compound & system & theory & quadrupole coupling eQVzz/h of ⁶⁹Ga [MHz] & net spin on the atom (in its Voronoi cell) [electrons] \\
\hline
α-GaN & W_i, charge +2, spin 1, about Cs symmetry, nucleus: Ga with 4 N at 1.89 to 2.05 Å and 1 Ga at 2.62 Å, 3.25 Å from the atom with the most spin, mean of 2 alike & r²SCAN on HSE06 geometries & -28.0 & 0.007 \\